r²SCAN+rVV10 gives the etch step (*N)SiF3 + HF(g) + H2O(g) → *NH + H2O(g) + SiF4(g) (HF breaking the last Si-N back bond, with H2O as the proton's relay; once the site has reacted with 2 HF; the site also has a dative bond to *NH2) on β-Si₃N₄(10-10) slab capped with 4.5 NH₂/nm² and 4.5 NH/nm² (simulation box with 1.32 nm² in-plane area) a highest occupied level of the slab relative to the vacuum level before reaction of -4.98 eV, a pre-reaction lowest unoccupied energy level of the slab with respect to vacuum of -0.89 eV, a highest occupied energy level of the slab relative to vacuum after the reaction step and removal of any gaseous product of -4.79 eV and a lowest unoccupied eigenvalue of the reacted slab, referenced to the vacuum level, with no gas-phase products present of -0.76 eV.

r²SCAN+rVV10 gives the reaction N-H* + SiH2(NEt2)2 → N-SiH2(NEt2)* + HNEt2 (first ligand exchange) on AlN(10-10) with NH₂ and H coadsorbed on all surface Al and N sites, respectively (one per site) (simulation box cross-sectional area: 0.93 nm2) a highest occupied level of the slab relative to the vacuum level before the reaction of -5.28 eV, a lowest unoccupied energy level of the starting slab with respect to vacuum of -1.14 eV, a highest occupied level of the slab relative to the vacuum level after the reaction and removal of any gaseous product of -5.05 eV and a vacuum-aligned lowest empty level of the slab after reaction and purge of any gaseous product of -1.14 eV.